At the HSE06 on r2SCAN geometries level, an O atom (bonded to 2 In and 2 Ga; 3.40 Å from the defect) at interstitial H (charge +1; as a hydroxyl; nearest metals Ga at 2.5 Å, In at 2.6 Å, In at 2.8 Å, In at 3.1 Å and In at 3.3 Å) in amorphous In-Ga-Zn oxide (In:Ga:Zn = 3:2:1) (remark: such values missed their lab check; a learned potential made the glass) shows a ¹⁷O NMR quadrupolar coupling parameter C_Q of -2.37 MHz.
According to PBEsol on r2SCAN geometries, antimony replacing iridium in IrO2 [P42/mnm, #136] (chemical potentials bounded by the elemental phases or spontaneous vacancy formation, competing compounds not considered) (remark: not checked against measurements) has a solution energy of Sb under Ir-rich conditions, relative to bulk Sb of -1.04 eV and a solution energy of Sb under O-rich conditions, relative to bulk Sb of -3.69 eV.
According to RPBE//rev-vdW-DF2, the reaction Hf(N(CH3)2)4(g) + SiH2Cl2(g) → HfSi(s) + 4 CH3NCH2(g) + 2 H2(g) + 2 HCl(g) (remark: this method missed its lab check, putting depositions too far uphill) has a reaction energy (electronic) of 5.61 eV, a reaction Gibbs energy at 200 °C with all gaseous species at partial pressures of 1 bar of 1.04 eV, a reaction Gibbs energy at 300 °C with all gaseous species at partial pressures of 1 bar of 0.23 eV and a reaction Gibbs energy at 400 °C with all gaseous species at partial pressures of 1 bar of -0.58 eV.
At the r2SCAN meta-GGA level, Fe on Zr's site in monoclinic ZrO2 [P21/c] (net spin 6 μB at charge +2 and 5 μB at charge +1) (remark: the spin is unsure; one charge would lose its carrier to a band; such values missed their lab check) shows an effective phonon energy ħΩ in charge state +2, along the +2/+1 configuration coordinate of 30 meV, a lattice relaxation energy in charge state +1, starting from the relaxed structure of charge state +2 of 0.78 eV, a dimensionless Huang–Rhys coupling constant S for the defect relaxing in charge state +1 from its charge +2 geometry of 17, an effective phonon energy ħΩ in charge state +1, along the +2/+1 configuration coordinate of 37 meV and an emission FWHM at 0 K for electron capture in charge state +2 of 0.43 eV.
At the r2SCAN meta-GGA level, a Ga atom (bonded to 5 O; 3.56 Å from the defect) at an O vacancy holding two H (charge 0; as two H on metals; the missing O was bonded to 3 Ga; nearest metals Ga at 1.9 Å, Ga at 1.9 Å, Ga at 2.1 Å, Ga at 3.1 Å and Ga at 3.6 Å) in non-crystalline In-Ga oxide of metal composition In:Ga = 1:5 (remark: such values missed their lab check; a learned potential made the glass) shows a ⁷¹Ga C_Q of 22.9 MHz and a quadrupolar asymmetry of 0.20.
At the optB88-vdW//rev-vdW-DF2 level, the reaction N2O* → NO* + N* on Ir(111) precovered with 1.9 (Cp) per nm² (1.61 nm² cell) (remark: not checked against measurements; the layer rearranges into a lower form than its reference; the layer has a lower arrangement that the search missed) shows a reaction energy E_rxn, non-interacting separate adsorbates of -0.96 eV.
At the r2SCAN meta-GGA level, an O atom (bonded to 1 In and 3 Zn; 2.98 Å from the defect) at an O vacancy (charge +2; the missing O was bonded to 3 In and 1 Zn; nearest metals Zn at 1.8 Å, In at 2.5 Å, In at 2.7 Å, In at 2.7 Å and Zn at 3.0 Å) in non-crystalline In-Zn oxide of metal composition In:Zn = 1:1 (remark: such values missed their lab check; a learned potential made the glass; includes a lasting rearrangement of the glass) shows a ¹⁷O NMR quadrupolar coupling parameter C_Q of -2.81 MHz and a quadrupolar asymmetry of 0.35.
According to r2SCAN meta-GGA, an O atom (neighbours Ga at 1.93 Å (which has 5 O), Zn at 1.97 Å (4 O), Ga at 1.98 Å (4 O), Zn at 2.08 Å (4 O); 2.44 Å from the defect) at interstitial H (charge -1; as H on metal; nearest metals Zn at 1.7 Å, Ga at 1.7 Å, Ga at 2.8 Å, Ga at 3.0 Å and Ga at 3.4 Å) in non-crystalline Ga-Zn oxide of metal composition Ga:Zn = 2:1 (remark: such values missed their lab check; a learned potential made the glass; usually not the lowest form at this charge) has a ¹⁷O NMR quadrupolar coupling parameter C_Q of 2.56 MHz and a quadrupolar asymmetry of 0.57.
According to r2SCAN meta-GGA, interstitial Cl in amorphous In-Ga-Zn oxide (In:Ga:Zn = 5:1:6) (mean over sites) (remark: a learned potential made the glass; not checked against measurements; a lower hop is often missed; one hop doesn't show how mobile it is) has a smallest single-hop migration energy barrier for Cl at charge -1 of 1.55 eV.
According to DFT (PBEsol), Mg-Si co-doped h-BN-like AlN (8.33% Mg, 8.33% Si of cation sites), constrained to be planar (εxx = εyy = -2% referred to the wurtzite phase's (0001) plane, one SQS realization, Al40Mg4Si4N48) (remark: not checked against measurements) has a unit-cell edge length a of 3.056 Å and a lattice parameter c of 4.543 Å.
At the HSE06 on r2SCAN geometries level, a Ga atom (bonded to 5 O; 2.92 Å from the defect) at an O vacancy holding one H (charge -1; as H on metal; the missing O was bonded to 3 Ga; nearest metals Ga at 1.5 Å, Ga at 1.7 Å, Ga at 2.0 Å, Ga at 3.1 Å and Ga at 3.3 Å) in amorphous Ga2O3 (remark: such values missed their lab check; a learned potential made the glass; metals trap two of the electrons) shows a ⁷¹Ga C_Q of -16.8 MHz.
At the r2SCAN with HSE06 band edges level, tantalum replacing zinc in Zn3MgSe4 [P-43m, #215] (ordered phase of the alloy, optimal growth conditions for incorporation, chemical potentials of -0.07 eV (Ta) and -0.24 eV (Zn) relative to their elemental references) (remark: not checked against measurements) shows a formation energy at the VBM for charge state +2 of -0.44 eV, a formation energy at the VBM for charge state +1 of 0.68 eV and a formation energy with the Fermi level at midgap of 2.00 eV.